Q: What does HSE give for a (11-20)-oriented film of In2SbBi (t_film ≈ 7 Å, surface ∥ parent {110}_cubic)?
A: The electron affinity is 4.01 eV.

Task: estimate the LDA result for the NiTiSi2(100) surface (space group Pmn2_1, No. 31) (9.5 Å thick film).
Answer: work function 4.54 eV

Task: estimate the HSE06@PBE result for the zinc silicon nitride(11-20) surface (space group P3m1, No. 156) (13.8 Å thick film).
Answer: ionization energy 6.00 eV

Q: What does r2SCAN+D3(BJ) give for the point defect C_N in strontium nitride chloride (space group R-3m, No. 166) (doped at 1 in 7, biaxially strained by +1% in the (0001) plane)?
A: The net spin moment of the cell is 1 μB and the largest spin moment on one atom is 0.325 μB.

Task: estimate the GGA-PBE result for the TaZrN2(11-20) surface (space group P-6m2, No. 187) (4.6 Å thick film).
Answer: surface energy 2.29 J/m2

Q: What does GGA-PBEsol give for Ga5InAs2P4 (space group P1, No. 1)?
A: The hole mass (harmonic mean over directions) is 0.197 m_e and the energy of mixing from Ga3AsP2 and In3AsP2 in the Cmc21 structure is 7.421 meV/atom.

Task: estimate the SCAN result for the (010) surface of Ga2AlPAs2 (space group Cm) (5.9 Å film) (remark: doubtful: it includes the strain energy of another functional's geometry).
Answer: surface energy 0.88 J/m2

Q: What does GGA-PBE give for N substituting for O (site 4 of 4) in SnSi3O8 (space group P2/m) (6.25% N)?
A: The net spin moment of the cell is 1 μB and the largest spin moment on one atom is 0.523 μB.

Q: What does r²SCAN give for the (100) surface of Si5C3Ge2 (space group C2) (7.6 Å film) (remark: doubtful: it includes the strain energy of another functional's geometry)?
A: The surface energy is 1.77 J/m2.

Q: What does optB88-vdW give for the point defect Cd_In in Ga2InScO6 (space group R3, No. 146) (1 out of 4) (remark: doubtful: it includes the strain energy of another functional's geometry)?
A: The substitution energy is 2.57 eV.

Q: What does PW91 give for the (10-11) surface of SrAl2Si2 (space group P-3m1) (9.7 Å film) (remark: doubtful: it includes the strain energy of another functional's geometry)?
A: The surface energy is 0.63 J/m2.

Q: What does GGA-PBE give for the (001) surface of Pd2GeSi (space group P21) (10.7 Å film) (remark: doubtful: the cells may differ in a second way, such as a distortion that only some of them made, so their differences needn't come from the stated change)?
A: The work function is 4.44 eV.